DFT results

## [Bi(NH₂OH)(OH)(H₂O)₆]2+ (solvent: water), distorted dodecahedral, singlet, ligand bound by 1 amine N, protonated at O on N; ligand, in any protonation state: hydroxylamine
ωB97M-V/SMD//B3LYP-D4 with no outer waters results
intrinsic atomic orbital charge on Bi: 1.74 e
intrinsic atomic orbital charge on the NH2OH ligand: 0.16 e
mean intrinsic atomic orbital charge per water ligand: 0.10 e
intrinsic atomic orbital charge on the hydroxide ligand: -0.51 e
intrinsic atomic orbital charge on the most positive H: 0.436 e